Simulation summary

CrCeK2Se4 (P2/m) by hybrid DFT (HSE06) => calculated band-gap energy 1.3 eV
KTP-type RbSnO5As by DFT (r2SCAN) => distance between the nearest arsenic and oxygen atoms 1.68 angstrom, distance between the nearest tin and oxygen atoms 1.98 angstrom, distance between the nearest rubidium and oxygen atoms 2.83 angstrom
Ti2YBa3O9 (P-3m1) by DFT (r2SCAN) => mean atoms-in-molecules (AIM) charge on Ba 1.58 e, mean atoms-in-molecules (AIM) charge on Y 2.19 e, mean atoms-in-molecules (AIM) charge on Ti 2.33 e, mean atoms-in-molecules (AIM) charge on O -1.29 e
AgCs4Br2Cl (P2/m) by r2SCAN+rVV10 shifted to the HSE06 gap => calculated energy difference ΔE (absorption onset minus band gap) 0.10 eV, E_onset (direct absorption, α = 10/μm) 2.77 eV, optical absorption coefficient for vertical transitions at a wavelength of 589 nm 0.00 per μm, ideal solar conversion efficiency of a 0.5 micron thick PV cell without phonon-assisted absorption 8.1 %